First-principles data

Within PET-MAD-S 1.6 (machine-learned potential), In3Al2N3P2 (space group Cm) is found to have a volume per atom of 16.7 Å³ per atom.